DFT results

1. amorphous InGaZnO4 with a low mass density of 5.24 g cm⁻³, Zn atom (bonded to 4 O; 3.67 Å from the defect) at interstitial H (charge -1; as a hydroxyl; nearest metals Zn at 2.4 Å, Zn at 2.5 Å, Zn at 2.6 Å, In at 3.1 Å and Ga at 3.3 Å): LAK on r²SCAN geometries (remark: such values missed their lab check; a learned potential made the glass; metals trap two of the electrons, and in HSE06 such forms are almost never as stable as charge +1; includes a lasting rearrangement of the glass) ⁶⁷Zn C_Q -26.6 MHz